Calculated properties

formula & system & method & remark & result \\
\hline
fluorinated monoclinic HfO$_2$(-111) surface with 18.3 F atoms per nm² & recoil ejection of F from the surface, outermost F held by 1 F-Hf bond to the surface, knocked at 50° to the outward normal with a random open azimuth, 11.14 eV recoil, single trajectory, 1.31 nm² slab cell, 0 K & r2SCAN molecular dynamics & - & ΔPE at 7.96 fs 2.47 eV; ΔPE at 18.35 fs 4.80 eV; ΔPE at 30.29 fs 5.92 eV; ΔPE at 43.11 fs 6.27 eV; ΔPE at 57.76 fs 6.49 eV \\
Si(100)-(2×1) with Cl-saturated dimers (1 Cl on each dimer Si) & one impact of a neutral 25 eV Cl atom, impinging normally, impact parameters 1.91 Å (Si, 1.2 Å below the top) and 0.14 Å (Si, 2.5 Å below the top), slab 0 K, depth below the host's uppermost atom, negative if above & r2SCAN molecular dynamics & one trajectory, not a mean & ΔPE at 0.8 fs -0.28 eV; ΔPE at 6.1 fs -0.25 eV; ΔPE at 11.5 fs 0.01 eV; ΔPE at 16.9 fs 0.42 eV; ΔPE at 22.4 fs 0.64 eV; ΔPE at 27.9 fs 0.36 eV \\